Simulation summary

A complex of a chlorine substitutional on oxygen and an yttrium substitutional on zirconium (ClO–YZr) in baddeleyite (ZrO2) (charge -1, spin 1/2, on the O site with 3 Zr at a mean 2.09 Å, about C1 symmetry, nucleus: Cl with 2 Zr at 2.44 to 2.46 Å, 3 O at 2.62 to 2.75 Å and 1 Y at 2.67 Å, part of the defect, 2.46 Å from the atom with the most spin) was studied in DD-PBE0 on HSE06 geometries (remark: the sign means little, as η is near 1), where its eQV_zz/h for ³⁵Cl equals -11.2 MHz. A complex of a chlorine substitutional on oxygen and a lithium substitutional on gallium (ClO–LiGa) in monoclinic Ga2O3 (charge +1, spin 1, on the Ga site with 4 O at a mean 1.84 Å and the O site with 3 Ga at a mean 1.91 Å, about Cs symmetry, nucleus: Cl with 1 Li at 2.24 Å and 2 Ga at 2.35 Å, part of the defect, 3.01 Å from the atom with the most spin) was studied in r2SCAN on HSE06 geometries, where its eQV_zz/h for ³⁵Cl equals 15.3 MHz and its atomic spin population (Voronoi partitioning) equals 0.026 electrons. Within DD-PBE0 on HSE06 geometries, a complex of a chlorine substitutional on oxygen and a chlorine substitutional on oxygen (ClO–ClO) in alpha-Al2O3 (R-3c) (charge +1, spin 1/2, about C1 symmetry, nucleus: Cl with 3 Al at 2.13 to 2.31 Å, part of the defect, 2.79 Å from the atom with the most spin) (remark: this charge is never the stable one) is found to have an eQV_zz/h for ³⁵Cl of -14.0 MHz and an atomic spin population (Voronoi partitioning) of 0.000 electrons.